DFT results

DFT (r2SCAN) predicts that MgZn2-type Re2Tb has a ratio of the second-greatest to the greatest of the three principal plasma energies of 0.90, a share of sunlight that a flat surface absorbs of 36 %, a transmittance of daylight through a film 10 nm thick of 17 %, a plasmonic quality −ε1/ε2 at 800 nm of 0.15, a reflectance at 800 nm of 66 % and a contrast of the reflectance between polarisations at 800 nm of 10 points.
DFT (r2SCAN) gives cubic ordered Mg0.5Cd0.5 (space group No. 221) a ratio of the second-greatest to the greatest of the three principal plasma energies of 1, a share of sunlight that a flat surface absorbs of 13 %, a transmittance of daylight through a film 10 nm thick of 17 %, a plasmonic quality −ε1/ε2 at 633 nm of 1.29, a reflectance at 633 nm of 80 % and a contrast of the reflectance between polarisations at 633 nm of 0 points.
DFT (r2SCAN) gives tetragonal Hg2Mg (space group No. 129) a ratio of the second-greatest to the greatest of the three principal plasma energies of 1, a share of sunlight that a flat surface absorbs of 21 %, a transmittance of daylight through a film 10 nm thick of 18 %, a plasmonic quality −ε1/ε2 at 300 nm of 2.17, a reflectance at 300 nm of 75 % and a contrast of the reflectance between polarisations at 300 nm of 3 points.
DFT (r2SCAN) predicts that orthorhombic Ag4Br (space group No. 63) has a ratio of the second-greatest to the greatest of the three principal plasma energies of 0.89, a share of sunlight that a flat surface absorbs of 42 %, a transmittance of daylight through a film 10 nm thick of 34 %, a plasmonic quality −ε1/ε2 at 633 nm of 0.00, a reflectance at 633 nm of 54 % and a contrast of the reflectance between polarisations at 633 nm of 5 points.
DFT (r2SCAN) predicts that YSiF (space group P4/nmm) has a ratio of the second-greatest to the greatest of the three principal plasma energies of 1, a share of sunlight that a flat surface absorbs of 45 %, a transmittance of daylight through a film 10 nm thick of 54 %, a plasmonic quality −ε1/ε2 at 633 nm of 0.53, a reflectance at 633 nm of 56 % and a contrast of the reflectance between polarisations at 633 nm of 42 points.
DFT (r2SCAN) predicts that Nb3Sb (space group Pm-3n) has a ratio of the second-greatest to the greatest of the three principal plasma energies of 1, a share of sunlight that a flat surface absorbs of 40 %, a transmittance of daylight through a film 10 nm thick of 14 %, a plasmonic quality −ε1/ε2 at 633 nm of 0.00, a reflectance at 633 nm of 56 % and a contrast of the reflectance between polarisations at 633 nm of 0 points.
r2SCAN+rVV10 predicts that Pt7S8 (space group Pmmm) has a ratio of the second-greatest to the greatest of the three principal plasma energies of 0.74, a share of sunlight that a flat surface absorbs of 61 %, a transmittance of daylight through a film 10 nm thick of 36 %, a plasmonic quality −ε1/ε2 at 633 nm of 0.00, a reflectance at 633 nm of 39 % and a contrast of the reflectance between polarisations at 633 nm of 8 points.
DFT (r2SCAN) predicts that tetragonal AlGa4Mg2 (space group No. 139) has a ratio of the second-greatest to the greatest of the three principal plasma energies of 1, a share of sunlight that a flat surface absorbs of 32 %, a transmittance of daylight through a film 10 nm thick of 9 %, a plasmonic quality −ε1/ε2 at 300 nm of 1.79, a reflectance at 300 nm of 78 % and a contrast of the reflectance between polarisations at 300 nm of 2 points.